Calculated properties

According to r2SCAN with HSE06's shift, B0.5Al0.31P0.19O1.69 glass (remark: a learned potential made the glass) has a computed Tauc gap of 7.41 eV and a refractive index at 633 nm of 1.501.
At the r2SCAN with HSE06's shift level, Ti0.4Ge0.37La0.23O1.885 glass (remark: a learned potential made the glass) shows a computed Tauc gap of 4.45 eV and a refractive index at 633 nm of 2.065.
At the r2SCAN with HSE06's shift level, As15Ge16S40Se29 glass (remark: a learned potential made the glass; this method failed a lab check: Tauc gap, between like materials) shows a computed Tauc gap of 2.15 eV.
According to r2SCAN with HSE06's shift, As0.5Se0.5 glass (remark: a learned potential made the glass; this method failed a lab check: Tauc gap, between like materials) has a computed Tauc gap of 1.29 eV.
At the r2SCAN with HSE06's shift level, YScOxNy glass (Y:Sc = 92:8, O:N = 88:12) (remark: a learned potential made the glass) shows a computed Tauc gap of 3.56 eV and a refractive index at 633 nm of 2.076.
According to r2SCAN with HSE06's shift, Si0.75Al0.19B0.06O1.875 glass (remark: a learned potential made the glass) has a computed Tauc gap of 7.05 eV and a refractive index at 633 nm of 1.482.
At the r2SCAN with HSE06's shift level, Zr0.57Hf0.28La0.15O1.925 glass (remark: a learned potential made the glass) shows a computed Tauc gap of 5.16 eV and a refractive index at 633 nm of 2.138.
At the r2SCAN with HSE06's shift level, SiBaOxNy glass (Si:Ba = 61:39, O:N = 74:26) (remark: a learned potential made the glass) shows a computed Tauc gap of 4.88 eV and a refractive index at 633 nm of 1.752.
According to r2SCAN with HSE06's shift, Al0.68Hf0.32O1.66 glass (remark: a learned potential made the glass) has a computed Tauc gap of 5.85 eV and a refractive index at 633 nm of 1.842.
According to r2SCAN with HSE06's shift, Nb0.7La0.3O2.2 glass (remark: a learned potential made the glass) has a computed Tauc gap of 4.37 eV and a refractive index at 633 nm of 2.109.
At the r2SCAN with HSE06's shift level, SiCaOxNy glass (Si:Ca = 95:5, O:N = 75:25) (remark: a learned potential made the glass) shows a computed Tauc gap of 5.90 eV and a refractive index at 633 nm of 1.619.
According to r2SCAN with HSE06's shift, amorphous Al47Hf29La24 oxide (remark: a learned potential made the glass) has a computed Tauc gap of 5.77 eV and a refractive index at 633 nm of 1.909.
According to r2SCAN with HSE06's shift, amorphous Ti60Nb20Zr20 oxide (remark: a learned potential made the glass) has a computed Tauc gap of 4.06 eV and a refractive index at 633 nm of 2.373.
According to r2SCAN with HSE06's shift, LaAlHfOxNy glass (La:Al:Hf = 50:29:21, O:N = 64:36) (remark: a learned potential made the glass) has a computed Tauc gap of 3.58 eV and a refractive index at 633 nm of 2.193.
According to r2SCAN with HSE06's shift, HfYOxNy glass (Hf:Y = 86:14, O:N = 50:50) (remark: a learned potential made the glass) has a computed Tauc gap of 3.21 eV and a refractive index at 633 nm of 2.448.
At the r2SCAN with HSE06's shift level, Hf0.34Zr0.33Y0.22Ti0.11O1.89 glass (remark: a learned potential made the glass) shows a computed Tauc gap of 4.56 eV and a refractive index at 633 nm of 2.115.